## Ti3Ni11H2 in No. 65
DFT (r2SCAN) results
ρ_calc: 8.12 g/cm³
formation energy ΔEcp relative to the most competing phases: 21 meV/atom
cohesive energy Ec: 4.70 eV atom⁻¹
D(EF): 0.25 per eV per atom

## AgCrP2S6 in No. 146
DFT (r2SCAN) results
ρ_calc: 3.30 g/cm³
formation energy ΔEcp relative to the most competing phases: 30 meV/atom
cohesive energy Ec: 3.55 eV atom⁻¹